Computed values

When the reaction O-H* + Si2Cl6 → O-Si(SiCl3)Cl2* + HCl (first ligand exchange; SiCl3 = trichlorosilyl) on amorphous SiO2 with 4.1 OH per nm² (1.45 nm² cell) is calculated with RPBE//r2SCAN+rVV10 (remark: r2SCAN+rVV10 missed its lab check on barriers; one patch of a glass that a learned potential made), the barrier height referenced to the adsorbed state is 0.97 eV, the TS energy vs. separated reactants is 1.44 eV, the energy barrier of the reverse surface reaction, from adsorbed products is 1.19 eV and the overall reaction barrier, maximum energy rise from any state to a subsequent state, including product desorption is 1.53 eV.

We ran r2SCAN+rVV10 on the reaction GeH4(g) + Cl* → GeH3* + HCl(g) (exchange with a surface group; the two bonds swap partners) at a surface Si atom that is rebonded to a step on Si(001)-(2×1):Cl with rebonded SB steps (lateral cell area of 4.73 nm²) (remark: not checked against measurements) and found that its barrier height referenced to the adsorbed state is 1.79 eV, its TS energy vs. separated reactants is 1.54 eV, its energy barrier of the reverse surface reaction, from adsorbed products is 1.11 eV and its overall reaction barrier, maximum energy rise from any state to a subsequent state, including product desorption is 1.79 eV.